| compound | case | theory | remark | equilibrium charge state for any Fermi level position in the Ge gap [e] |
|---|---|---|---|---|
| interstitial O near the interface of GeO2 on Ge(001) | 0.6 Å into the amorphous GeO2 from interface 1, bonded to 2 Ge at charge 0, bonded to 2 Ge at charge -2 | TASK | one site in one model; shallow levels aren't counted; the defect moves or rebonds away from this site | 0.00 |